First-principles data

Within DFT (r2SCAN), ZnTi3B4 [Pmmm, orthorhombic] is found to have a Fermi velocity of 4.16 10⁵ m/s, a plasma frequency along a of 3.02 eV, a plasma frequency along b of 3.28 eV and a plasma frequency along c of 2.10 eV.